Simulation summary

Crystal & Case & Functional & Remark & Result \\
\hline
interstitial O atom in a symmetric Ru(0001)/amorphous HfO$_2$/Ru(0001) structure & 2.2 angstrom from the electrode's outer atomic plane at interface no. 1, 10.5×10¹³ per square centimetre & LAK & one site in one model; includes a wider rearrangement of the stack; far spins add noise; not checked against measurements & formation energy at the electrode's Fermi level (against O2 molecules) -3.46 eV \\
F replacing O in the TiN(001) / a-HfO$_2$ / TiN(001) stack & N = 8.6×10¹³ cm⁻², 2.0 Å from the electrode's outermost plane at interface 1, site with 2 Hf and 1 Ti bonds & DFT (r2SCAN) & one site in one model; not checked against measurements & formation energy at the electrode's Fermi level (against F2 molecules and O2 molecules) 0.55 eV \\